Computed values

crystal  symmetry  case  functional  remark  result
tetragonal strontium rhodium aluminum silicide (SrRhAlSi2)  I-4m2  -  r2SCAN  -  average volume per atom 18 Å^3/atom
Ni12IrGe3  P4/mmm  -  r2SCAN  -  Ni 3d PDOS per atom integrated over occupied states 8.8; occupied Ni 3d band centre relative to EF -2.15 eV; Ir 5d PDOS per atom integrated over occupied states 8.0; occupied Ir 5d band centre relative to EF -3.60 eV; Ge 4s PDOS per atom integrated over occupied states 1.5; occupied Ge 4s band centre relative to EF -9.93 eV
tetragonal Y-Zr-Ru-Ir compound YZrRuIr  P4mm  Ir-193 Moessbauer spectrometry  r2SCAN  -  δIS (Ir, rel. to Ir metal) 1.46 mm/s
monoclinic Ga-Sn-Bi compound Ga2SnBi  P21/m  -  r2SCAN+rVV10  -  absorption cross section per unit volume of a small sphere in water from 400 to 700 nm 7.9 μm²/μm³; absorption cross section per unit volume of a small sphere in water from 700 to 1350 nm 1.1 μm²/μm³
monoclinic erbium cobalt silicide (Er3CoSi3)  C2/m  -  r2SCAN  -  plasma frequency 1.45 eV; Fermi velocity vF (rms) 1.56 ×10⁵ m/s; product of electrical resistivity ρ and carrier mean free path λ 44.1 ×10⁻¹⁶ Ω m²; minimum plasma frequency 1.29 eV; ħω_p (max) 1.58 eV; product of resistivity and electron mean free path along the most favourable axis 38.6 ×10⁻¹⁶ Ω m²
CsGeBrF2  P21/m  -  r2SCAN+rVV10  -  average atomic basin volume of cesium from Bader analysis 37.6 Å3; average atomic basin volume of germanium from Bader analysis 20.9 Å3; average atomic basin volume of bromine from Bader analysis 38.1 Å3; average atomic basin volume of fluorine from Bader analysis 17.4 Å3
Ce2TaIr4Si3  P-4m2  -  r2SCAN  -  average volume per atom 18 Å^3/atom
monoclinic La4 Pt1 S1 Te2  P2/m  -  r2SCAN+rVV10  -  Te 5s PDOS per atom integrated over occupied states 1.6; occupied Te 5s band centre relative to EF -11.82 eV; Te 5p PDOS per atom integrated over occupied states 4.4; occupied Te 5p band centre relative to EF -3.49 eV; S 3p PDOS per atom integrated over occupied states 4.6; occupied S 3p band centre relative to EF -4.44 eV
hexagonal neodymium cobalt boride (Nd3Co11B4)  P6/mmm  -  r2SCAN  4f levels left out  calculated Eg 0.0 eV
orthorhombic Nb-W-Mn compound Nb3WMn4  Pmmm  -  r2SCAN  -  unscreened Drude plasma frequency ħω_p 4.88 eV; minimum Drude plasma frequency over polarization directions 4.60 eV; lowest volume plasmon energy Ep 11.18 eV; percentage of solar radiation absorbed by an opaque slab 40 %; light transmittance τv of a 10 nm layer 9 %; width of the photon-energy range with hyperbolic dispersion 0.00 eV
tetragonal In-Al compound In5Al  I4/mcm  -  r2SCAN  -  R at λ = 450 nm 88 %; R at λ = 550 nm 87 %; R at λ = 633 nm 86 %; R at λ = 650 nm 87 %
orthorhombic B2 K2 S5  Pnma  -  r2SCAN+rVV10  -  average volume per atom 24 Å^3/atom
GdNi2Ga3  P6/mmm  -  r2SCAN  -  absorption cross section per unit volume of a small sphere in water from 400 to 700 nm 16 μm²/μm³; absorption cross section per unit volume of a small sphere in water from 700 to 1350 nm 8.2 μm²/μm³
orthorhombic Ta-Cr-Ga compound TaCrGa  Imma  -  r2SCAN  -  formation energy -0.2 eV/atom
hexagonal Ti-Fe-Cu-Al compound Ti3FeCu2Al3  P-62m  -  r2SCAN  -  L* value 78; color coordinate a* 4; CIELAB b* (+ yellow, − blue) 2; CIELAB chroma C* 5
monoclinic Br1 Cl3 Pu1 Rb1  C2/m  -  r2SCAN+rVV10 shifted to the HSE06 gap  -  photon energy at which the direct absorption coefficient reaches 1 μm⁻¹ 3.31 eV; calculated blueshift of the absorption onset from the bandgap 0.01 eV; photon energy at which the direct absorption coefficient reaches 10 μm⁻¹ 5.63 eV; absorption coefficient at 589 nm from direct transitions 0.00 per μm; photovoltaic efficiency limit of a 0.5 μm film from direct optical transitions 1.8 %